Calculated properties

1. orthorhombic ZrHf2CN2 (Imm2), (010) surface, 4.6 Å film: DFT-PBE DOS near E_F (about ±0.2 eV) 0.478 states/eV per atom
2. PdAg2 (C2/m), (100) surface, 12.7 Å film: DFT-PBEsol γ_surf 1.6 J/m^2
3. NaSbO2 (C2/c), (001) surface, 6.6 Å film: TPSS VBM depth below vacuum 4.7 eV
4. Al2In2Se3Te3, Br_Te (next to 1 Al and 2 In) in a sheet, 1 in 6: DFT-PBE workfunction 4.8 eV
5. tetragonal CdMg2PI2Cl (P4/mmm): DFT-PBE DOS near E_F (about ±0.4 eV) 0.095 states/eV per atom, enthalpy of mixing ΔH_mix from the P4/mmm end members Mg2CdPCl3 and Mg2CdPI3 50.70 meV atom⁻¹
6. PVO4 (I-4): PET-OMat-S (machine-learned potential) lowest zone-centre optic mode frequency (negative when imaginary) 106.4 cm⁻¹
7. tetragonal Ga5AsSb4 (I-4), (100) surface, 9.5 Å film: DFT-PBEsol mean nearest-neighbour (NN) spacing 2.611 Å, geometric slab thickness excluding atomic radii 8.478 Å, min. internuclear distance 2.490 Å
8. Li6GeMoO8 (P2), F substituting for O (next to 5 Li and 1 Mo), 6.25% F: DFT-PBEsol net spin magnetic moment per cell 1 μ_B, highest spin moment of any atom 0.748 μ_B
9. trigonal Mg-La-Ga compound MgLaGa (P31m), neutral V_La, 27-atom cell: vdW-DF2 DOS near E_F (about ±0.4 eV) 0.571 states/eV per atom
10. As2Se2S, sheet: DFT-PBEsol E_vac − E_CBM 3.4 eV
11. YAl4 (Imma): PET-OMat-S (machine-learned potential) average volume per atom 19 Å³/atom
12. rhombohedral gallium aluminum arsenide (Ga3Al2As5) (R3m): PET-OMat-S (machine-learned potential) average volume per atom 24 Å³/atom